Relaxed structures from a DFT study of Ta on W's site next to a vacancy of W in WS2 (P63/mmc); 2H polytype, at the measured lattice

They can include metastable forms, forms that only their symmetry keeps from distorting, and reference structures, such as a clean host or a free molecule. Many lattices were held, and may come from another functional. Learned potentials proposed many of the starting structures, and made any amorphous part.

A supercell with the defect (80 S, 1 Ta and 38 W atoms, charge -1), relaxed in r2SCAN:
119
Lattice="6.306 -10.9223 0 3.153 0 12.323 -11.0355 -8.1917 0" pbc="T T T"
S -3.153 -18.204 1.513
S -4.732 -15.47 1.515
S -1.578 -15.473 1.515
S -6.304 -12.741 1.514
S -3.155 -12.742 1.515
S -0.001 -12.743 1.515
S 3.153 -12.743 1.514
S -7.882 -10.013 1.509
S -4.73 -10.014 1.515
S -1.577 -10.011 1.516
S 1.576 -10.011 1.515
S 4.729 -10.01 1.513
S -6.307 -7.282 1.513
S -3.151 -7.281 1.514
S 0.001 -7.281 1.512
S 3.154 -7.279 1.512
S -4.73 -4.552 1.514
S -1.575 -4.551 1.51
S 1.578 -4.55 1.509
S 0 -1.821 1.51
W -4.729 -17.292 3.08
W -1.576 -17.294 3.081
W -6.306 -14.56 3.084
W -3.154 -14.562 3.081
W 0 -14.564 3.081
W -7.882 -11.831 3.079
W -4.729 -11.833 3.085
W -1.577 -11.833 3.082
W 1.577 -11.832 3.081
W 4.73 -11.832 3.079
W -9.458 -9.102 3.079
W -6.306 -9.103 3.079
W -3.154 -9.102 3.082
W 0 -9.1 3.082
W 3.154 -9.099 3.08
W -4.729 -6.372 3.08
W -1.575 -6.37 3.081
W 1.578 -6.369 3.078
W -3.152 -3.642 3.08
W 0.001 -3.641 3.077
S -3.153 -18.204 4.647
S -1.578 -15.473 4.648
S 0 -12.743 4.648
S 3.154 -12.743 4.646
S -7.883 -10.013 4.648
S -1.577 -10.012 4.649
S 1.578 -10.011 4.647
S 4.73 -10.011 4.646
S -6.306 -7.284 4.647
S -3.152 -7.281 4.648
S 0.004 -7.278 4.647
S 3.153 -7.279 4.649
S -4.729 -4.552 4.647
S -1.574 -4.55 4.646
S 1.578 -4.549 4.647
S 0.001 -1.821 4.645
S -4.73 -15.472 4.65
S -6.308 -12.741 4.652
S -3.152 -12.743 4.651
S -4.73 -10.012 4.652
S -4.657 -11.848 7.637
S -1.582 -17.289 7.674
S -0.011 -14.57 7.674
S 3.139 -14.57 7.674
S -3.186 -14.548 7.7
S -1.532 -11.819 7.68
S 1.584 -11.839 7.671
S 4.711 -11.84 7.667
S -6.346 -9.125 7.684
S -3.098 -9.069 7.667
S 0.033 -9.078 7.672
S 3.153 -9.126 7.676
S 6.299 -9.123 7.676
S -4.728 -6.381 7.676
S -1.548 -6.358 7.675
S 4.733 -6.409 7.692
S 1.636 -6.333 7.702
S -0.022 -3.629 7.675
S 3.124 -3.595 7.679
S 1.531 -0.888 7.668
W -1.593 -15.472 9.242
W 1.566 -15.482 9.241
W 0.023 -12.752 9.242
W 3.147 -12.75 9.242
W -3.133 -12.69 9.243
Ta -4.68 -10.061 9.236
W -1.531 -9.994 9.242
W 1.582 -10.021 9.243
W 4.724 -10.031 9.243
W 7.874 -10.008 9.242
W -6.313 -7.288 9.24
W -3.13 -7.255 9.242
W 0.039 -7.258 9.244
W 3.216 -7.309 9.249
W 6.26 -7.313 9.245
W -1.585 -4.546 9.242
W 1.589 -4.48 9.244
W -0.026 -1.812 9.24
W 3.082 -1.816 9.235
S -1.58 -17.291 10.809
S -0.01 -14.571 10.81
S 3.139 -14.57 10.81
S -3.184 -14.549 10.787
S -4.664 -11.854 10.836
S -1.532 -11.818 10.804
S 1.584 -11.839 10.814
S 4.713 -11.842 10.817
S 7.841 -11.813 10.811
S -6.345 -9.128 10.79
S -3.101 -9.072 10.814
S 0.033 -9.079 10.813
S 3.153 -9.131 10.813
S 6.301 -9.127 10.812
S -4.729 -6.382 10.806
S -1.549 -6.358 10.81
S 4.733 -6.428 10.816
S 1.634 -6.333 10.789
S -0.022 -3.627 10.808
S 3.132 -3.601 10.793
